Calculations on the reaction Ti(tfac)4* + 4 H* (on O) → Ti vacancy holding 4 H + Ti(tfac)4(g) (tfac = trifluoroacetylacetonate) at a top Ti atom (originally bonded to 5 O) on clean anatase TiO2(101) (surface area of 1.55 nm² per cell) with ωB97M-V//r²SCAN+rVV10 (remark: not checked against measurements; a state may be metastable; crowded by its periodic images) yield an etch product desorption energy of 3.64 eV.
With r2SCAN, we obtain for an H atom (neighbours Zn at 1.64 Å (which has 3 O), In at 2.13 Å (6 O); nearest O at 2.60 and 2.65 Å) at an O vacancy with one H 2.3 Å away (charge 0; as H on metal; the missing O was bonded to 1 In and 3 Zn; the metals nearest to the vacant site are Zn at 1.7 Å, Zn at 1.8 Å, Zn at 1.8 Å, In at 2.3 Å and Ga at 3.6 Å) in non-crystalline In–Ga–Zn oxide with [In]:[Ga]:[Zn] = 1:1:4 (remark: not checked against measurements; a learned potential made the glass; it may ionize in a larger cell; this form is never the stable one in HSE06) an isotropic hyperfine coupling a_iso(¹H) of 146 MHz, a smallest-magnitude principal value of the ¹H hyperfine tensor of 143 MHz, a ¹H HFCC (intermediate-magnitude principal component) of 145 MHz and a principal ¹H hyperfine coupling constant of greatest magnitude of 149 MHz.
Calculations on the complex formed by copper incorporated on the zinc sublattice and sulfur incorporated on the oxygen sublattice (Cu_Zn–S_O) in wurtzite ZnO (charge 0, spin 1/2, about Cs symmetry, nucleus: Cu with 3 O at 1.91 to 2.12 Å and 1 S at 2.22 Å, part of the defect and with the most spin) with PBEsol on HSE06 geometries yield a net unpaired spin inside the atomic Voronoi polyhedron of 0.500 electrons.
Calculations on acetylacetone (enol) adsorbed on 4H-SiC(000-1), with one H on each top C atom (associative (non-dissociative) adsorption at 1.02 nm⁻²) with r²SCAN+rVV10 yield a total Bader charge summed over the adsorbate atoms, net of nuclear charge of -0.01 e and a vacuum level shift upon adsorption of -0.14 eV.
With r2SCAN, we obtain for Be on Ga's site next to S on As's site in CuAu-I ordered InGaAs2 in P-4m2 (In and Ga in alternate (001) planes (the real alloy is mostly random), charge 0, Cs symmetry, local vibrational mode: the highest of 3) a fraction of the mode's kinetic energy localized on the defect's Be atom of 0.93, a fractional contribution to the mode's kinetic energy from the larger contributor of 2 arsenic atoms 2.33 Å from the defect's beryllium of 0.03, a mode kinetic energy fraction on As at 2.33 Å from the defect Be atom (lower value of 2 such neighbors) of 0.03 and an angle of the mode eigenvector to the crystallographic c axis at the defect's beryllium atom of 90 °.
With harmonic transition-state theory on RPBE//rev-vdW-DF2, we obtain for the reaction NH3* → NH2* + H* on Si-terminated NbSi2(10-12) precovered with 5.9 N per nm² (1.53 nm² cell) (remark: the layer has a lower arrangement that the search missed; the surface itself rearranges; counts from the reactant's rearranged layer; the top may be too high, as its layer is in a higher form than the reactant's; any barrier to entering the layer is left out) a log₁₀ of the reaction probability per gas-surface collision at 300 °C, without blocking by the layer of -7.9.
Calculations on an unsupported nanowire of diameter 1.33 nm with its axis along [010], made of IrSi in #62 (32 atoms per unit cell, composition Ir16Si16) with r2SCAN (remark: this method missed its lab check on elements' work functions) yield a work function of 4.67 eV.
Calculations on the complex formed by indium incorporated on the hafnium sublattice and zirconium incorporated on the hafnium sublattice (In_Hf–Zr_Hf) in monoclinic HfO2 (charge +1, spin 1, about C1 symmetry, nucleus: O with 3 Hf at 2.10 to 2.15 Å and 1 O at 2.32 Å, 5.05 Å from the atom with the most spin) with r²SCAN on HSE06 geometries yield a ¹⁷O NQCC of -5.00 MHz and a net unpaired spin inside the atomic Voronoi polyhedron of 0.325 electrons.
Calculations on interstitial O near the SiO2/Si0.75Ge0.25(110) interface, with the Si0.75Ge0.25 strained to Si (depth of 3.3 Å in amorphous SiO2 from interface 1, 2 Si neighbor(s) in charge state 0, 2 Si neighbor(s) in charge state -2) with HSE06 (remark: one site in one model; its rebonding leaves an atom further out short of a bond; this method missed its lab check; includes rebonding) yield a vertical trap level above EV of Si0.75Ge0.25, charge state -1 → 0 of 0.04 eV, an E_rel (q: -1 → 0, after the vertical transition) of 0.36 eV and a mass-weighted atomic displacement on charge capture or emission, ΔQ (0/-1) of 4.4 amu^½ Å.
Calculations on nickel incorporated on the barium sublattice (Ni_Ba) in rhombohedral BaTiO3 in #160 with DD-RSH-CAM (remark: less sure for a partly filled d or f shell; this method missed its lab check) yield a charge-state transition level (+1/+2) referenced to the VBM of 0.53 eV, a charge-state transition level (+1/+2) under the CBM of 4.66 eV, a charge-state transition level (0/+1) referenced to the VBM of 1.06 eV and a charge-state transition level (0/+1) under the CBM of 4.13 eV.
With B3LYP-D4/C-PCM with 12 explicit outer waters, we obtain for [ZnI2(H2O)2] in aqueous solution (singlet with a tetrahedral ligand arrangement) an average Zn–I bond length of 2.615 Å, an average Zn–OH₂ bond length of 2.038 Å, a number of solute–H···OH₂ hydrogen bonds to the outer waters of 4 and a nHB accepted from outer-shell waters of 2.
With CCSD(T) with measured sublimation enthalpies, we obtain for W(C6H6)2(gas) + 3 H2(gas) → W(solid) + C6H6(gas) + 3 C2H4(gas) a 298 K reaction enthalpy of -1.53 eV.
With r2SCAN, we obtain for substitutional carbon (C_O) with additional hydrogen near the a-Al2O3/a-InGaZn4O7 heterointerface (d_int = 6.6 Å (in a-InGaZn4O7, from interface #1)) (remark: one site in one model; one charge is only metastable; the glass itself may hold the carrier; the passivant doesn't stay bonded at the defect; includes a wider rearrangement of the stack; the same calculation in HSE06 missed its lab check) a thermodynamic transition level ε(+3/+2) relative to the valence band maximum of amorphous InGaZn4O7 of 2.18 eV, a thermodynamic transition level ε(+3/-1) relative to the valence band maximum of amorphous InGaZn4O7 of 1.45 eV, a thermodynamic transition level ε(+2/+1) relative to the valence band maximum of amorphous InGaZn4O7 of 1.34 eV and a thermodynamic transition level ε(+1/0) relative to the valence band maximum of amorphous InGaZn4O7 of 1.40 eV.
With r²SCAN+rVV10//rev-vdW-DF2, we obtain for CH3 adsorbed on the Ir(111) surface with 1.9 preadsorbed acetylacetonate ligands per nm² (1.61 nm² cell, acac: acetylacetonate) (remark: the same calculation in rev-vdW-DF2 missed its lab check on clean surfaces) an adsorption energy, with more negative values meaning stronger binding of -2.14 eV.
With DD-RSH-CAM, we obtain for oxygen incorporated on the tellurium sublattice (O_Te) in Bi3SbTe6 in #166 (chemically ordered alloy, 6c position with a first shell of 3 Bi at a mean radius of 3.07 Å) a minimum O–Bi interatomic distance in charge state 0 of 2.29 Å and an off-centre displacement of the O atom at charge 0 of 1.27 Å.
With RPBE//rev-vdW-DF2, we obtain for the reaction Al(CH3)* → Al* + CH3* on Al/Ni-terminated NiAl(110) precovered with 5.3 Al(CH3) per nm² (0.94 nm² cell) an activation energy from the adsorbed reactant of 2.11 eV, a reverse activation barrier from the separately adsorbed products of 0.58 eV and a transition-state destabilization relative to the clean surface, both energies referenced to the gas (positive = less stable) of 0.53 eV.